Simulation summary

| formula | space group | method | remark | result |
|---|---|---|---|---|
| ZrGeO4(001) (I41/a) with a TiN(100) (Fm-3m) overlayer | - | r2SCAN+rVV10 | - | shortest interatomic distance across the interface 1.94 Å; interface dipole (ID) -0.913 eV |
| I4/mmm Pt2Si(101) on I4/mmm Sr2ZnN2(110) | - | r2SCAN+rVV10 | this method failed a lab check: work of separation | work of interfacial separation 1.86 J/m^2 |
| WS2(0001) (P63/mmc) with a Li3P(0001) (P63/mmc) overlayer | - | r2SCAN+rVV10 | - | work of interfacial separation 0.391 J/m^2; shortest interatomic distance across the interface 2.48 Å; interface dipole (ID) -1.18 eV |
| SrRuO3(010) (Pnma) deposited on SiB3(110) (Imma) | - | r2SCAN+rVV10 with HSE06 band edges | this method failed a lab check: a barrier's change between two metals on one substrate | φ_Bn 1.22 eV; φ_Bp 0.969 eV |
| Fm-3m Ag(111) on R-3m KLaO2(0001) | - | r2SCAN+rVV10 | this method failed a lab check: work of separation | work of interfacial separation 0.370 J/m^2 |
| TiO2(110) (P42/mnm) with a RuTe2(110) (Pa-3) overlayer | - | r2SCAN+rVV10 | - | work of interfacial separation 0.629 J/m^2; shortest interatomic distance across the interface 2.00 Å; interface dipole (ID) -0.175 eV |
| AgEuCaSi3 (111) | #69 | r2SCAN meta-GGA | - | workfunction 3.50 eV |
| Pm-3m ScPt(110) on F-43m SiGe(110) | - | r2SCAN+rVV10 | - | shortest interatomic distance across the interface 2.43 Å; interface dipole (ID) -1.04 eV |
| Fm-3m MgSe(100) on Cmm2 V2MoO8(100) | - | r2SCAN+rVV10 with HSE06 band edges | - | valence band discontinuity ΔE_v (positive if higher in the film) 1.48 eV; conduction band discontinuity ΔE_c (positive if higher in the film) 2.07 eV |
| Cmc21 HfGeTe4(010) on Pm-3m RbCaF3(110) | - | r2SCAN+rVV10 with HSE06 band edges | - | valence band discontinuity ΔE_v (positive if higher in the film) 4.90 eV; conduction band discontinuity ΔE_c (positive if higher in the film) -3.17 eV |
| Dy2O3(110) (Ia-3) with a CdS(110) (F-43m) overlayer | - | r2SCAN+rVV10 | - | work of interfacial separation 0.761 J/m^2; shortest interatomic distance across the interface 2.17 Å; interface dipole (ID) 1.63 eV |
| Nb(110) (Im-3m) deposited on Ag3PSe4(010) (Pmn21) | - | r2SCAN+rVV10 with HSE06 band edges | this method failed a lab check: a barrier's change between two metals on one substrate | φ_Bn 0.898 eV; φ_Bp 0.430 eV |
| ZnAs2(100) (P21/c) with an Au(111) (Fm-3m) overlayer | - | r2SCAN+rVV10 | this method failed a lab check: work of separation | work of interfacial separation 1.15 J/m^2 |
| Cu2HgGeS4(001) (I-42m) with a Hf5Si3(10-10) (P63/mcm) overlayer | - | r2SCAN+rVV10 | this method failed a lab check: work of separation | work of interfacial separation 3.24 J/m^2 |
| stack with a mixed oxide of strontium (75%) and phosphorus (25%) between amorphous SiO2 and amorphous HfO2 | - | r2SCAN meta-GGA | a learned potential made the glass | thickness added by the inserted layer 2.81 Å; per-cation energy referenced to the corresponding crystalline oxide -1.30 eV |
| P-3m1 PtSe2(0001) on C2/c Ta2O5(110), fit 3 | - | r2SCAN+rVV10 | this method failed a lab check: work of separation | work of interfacial separation 0.469 J/m^2 |
| Ba4Sb2O(001) (I4/mmm)/Cs2ZrCl6(100) (Fm-3m) | - | r2SCAN+rVV10 with HSE06 band edges | - | valence band discontinuity ΔE_v (positive if higher in the film) 3.73 eV; conduction band discontinuity ΔE_c (positive if higher in the film) -0.236 eV |
| PtTeSe on WTeSe | - | r2SCAN+rVV10 with HSE06 band edges | - | conduction band discontinuity ΔE_c (positive if higher in the top layer) -0.539 eV |
| P-6m2 WC(10-10) on R-3m BaGeF6(11-20) | - | r2SCAN+rVV10 | this method failed a lab check: work of separation | work of interfacial separation 0.342 J/m^2 |
| Ir(111)/MoSSe monolayer (S side down) | - | r2SCAN+rVV10 with HSE06 band edges | this method failed a lab check: a barrier's change between two contacts, against spectra | φ_Bn 0.726 eV; φ_Bp 1.22 eV |
| Sr3Pd gate on amorphous Al2O3 | - | r2SCAN with HSE06 band edges | a learned potential made the glass; doubtful | φ_Bp 5.16 eV |
| ZrSe2(0001) (P-3m1) with an InGaO3(0001) (P63/mmc) overlayer | - | r2SCAN+rVV10 | - | work of interfacial separation 0.239 J/m^2; shortest interatomic distance across the interface 3.16 Å; interface dipole (ID) 0.184 eV |
| InSe(0001) (P63/mmc)/PbTiO3(100) (P4mm) | - | r2SCAN+rVV10 with HSE06 band edges | - | valence band discontinuity ΔE_v (positive if higher in the film) 0.442 eV; conduction band discontinuity ΔE_c (positive if higher in the film) -1.29 eV |
| Sr4As2O(101) (I4/mmm) with a NiAl(110) (Pm-3m) overlayer, coincidence cell 3 | - | r2SCAN+rVV10 | - | shortest interatomic distance across the interface 2.53 Å; interface dipole (ID) 3.21 eV |
| Rb2TeCl6(110) (Fm-3m) with an Au(110) (Fm-3m) overlayer | - | r2SCAN+rVV10 | - | shortest interatomic distance across the interface 2.60 Å; interface dipole (ID) 0.627 eV |
| RbHoSe2(10-14) (R-3m) with a PdSb2(110) (Pa-3) overlayer | - | r2SCAN+rVV10 | this method failed a lab check: work of separation | work of interfacial separation 0.726 J/m^2 |
| P63/mmc MnAs(10-10) on Pn-3m Ag2O(110) | - | r2SCAN+rVV10 with HSE06 band edges | this method failed a lab check: a barrier's change between two metals on one substrate | φ_Bn 0.144 eV; φ_Bp 0.886 eV |
| PtAs2(100) (Pa-3) with a La(100) (Fm-3m) overlayer | - | r2SCAN+rVV10 | this method failed a lab check: work of separation | work of interfacial separation 2.73 J/m^2 |
| AlGaSb2(001) covered by YSi | - | r2SCAN meta-GGA | - | interfacial energy σ 0.106 J/m^2 |
| Nd2O2Te(103) (I4/mmm) with a TiN(100) (Fm-3m) overlayer | - | r2SCAN+rVV10 | this method failed a lab check: work of separation | work of interfacial separation 0.964 J/m^2 |
| Ti3Al(0001) (P63/mmc) deposited on SnWO4(010) (Pnna) | - | r2SCAN+rVV10 with HSE06 band edges | this method failed a lab check: a barrier's change between two metals on one substrate | φ_Bn -0.00924 eV; φ_Bp 1.79 eV |
| Tc gate on amorphous HfO2 | - | r2SCAN meta-GGA | a learned potential made the glass | work function of the separated electrode 4.23 eV; work of separation with slabs frozen at the interface geometry 2.63 J/m^2 |